Hf2ZrTaS8 in Cm, S-site As (AsS) (site 6 of 8), 1 out of 16 by r²SCAN+D3(BJ) -> density of states within about 0.4 eV of the Fermi energy 0.219 states/eV per atom
MgTeMoO6 in P21212, 2D form, 2 ML by optB86b-vdW -> E_vac − E_CBM 5.00 eV
Ru2CuAl3 in P4/mmm, (101) surface, 11.4 Å film by SOGGA -> calculated E_gap 0.00 eV
PdAu2Cu4Sn5 in P3m1, neutral Pd-on-Sn antisite (site 5 of 5), 36-atom cell by vdW-DF3-opt2 -> density of states within about 0.4 eV of the Fermi energy 0.412 states/eV per atom
Ba2NdCu2NbO8 in P4/mmm, K substituting for Ba, 1 in 4 by PBEsol -> density of states within about 0.4 eV of the Fermi energy 0.558 states/eV per atom, highest spin magnetic moment among all atomic sites 2.603 μ_B
Pb5Sn2Se7 in Immm, neutral Sn antisite on the Se site (SnSe) (site 4 of 4), cell size N_atoms = 28 by r²SCAN (remark: doubtful: the moment doesn't fit the electron count, so bands are partly filled on this k-mesh) -> cell spin magnetic moment 0.816 μ_B, highest spin magnetic moment among all atomic sites 0.193 μ_B
LaSc2Al2 in P4/mbm by SevenNet-l3i5 (machine-learned potential) -> Hill-averaged shear modulus G_H 26.17 GPa, E_Hill 68.63 GPa, elastic modulus C11 92.75 GPa, elastic modulus C12 50.79 GPa, elastic modulus C13 36.05 GPa, elastic modulus C33 114.1 GPa
Heusler MnCo2Sn, Sn-site Pt (PtSn), 1 out of 8 by MACE-MPA-0 (machine-learned potential) -> substitution energy 0.93 eV